Calculated properties

At the MACE-MPA-0 (machine-learned potential) level, AuPd₂Hf (space group P4/mmm) shows a shear modulus (VRH average) of 54.14 GPa, a Young's modulus (Voigt–Reuss–Hill average) of 146.3 GPa, an elastic stiffness coefficient c11 of 199.4 GPa, an elastic stiffness coefficient c12 of 168.7 GPa, an elastic stiffness coefficient c13 of 118.3 GPa and an elastic stiffness coefficient c33 of 268.5 GPa. At the r2SCAN meta-GGA level, NbTaP₄ (space group P1) shows a shear modulus (VRH average) of 116.7 GPa, a Young's modulus (Voigt–Reuss–Hill average) of 283.6 GPa, a VRH Poisson's ratio of 0.215, a polycrystalline P-wave velocity of 6.839 km s⁻¹, an isotropic aggregate V_S of 4.121 km s⁻¹ and a Debye characteristic temperature from elastic data of 538.2 K.